crystal & space group & case & functional & density of electronic states g(E) within roughly 0.4 eV on either side of the Fermi level [states/eV per atom] \\
\hline
Sr$_2$Ir$_3$AgGa$_4$ & P-4m2 & neutral $\mathrm{O_{i}}$, simulation box of 30 atoms & HISS & 0.334 \\